Simulation summary

According to SevenNet-0+D3(BJ) (machine-learned potential), orthorhombic silicon disulfide [#72] (+2.4% (001) biaxial strain, out-of-plane dimension fixed) has an energy relative to the unstrained cell of 2.102 meV/atom and a mean in-plane stress, positive in tension of 0.535 GPa. At the DFT (r2SCAN) level, LaScB2O6 [#148] ([11-20] axis strained uniaxially by -0.75%) shows an energy relative to the unstrained cell of 0.363 meV/atom and a uniaxial stress, positive in tension of -1.174 GPa.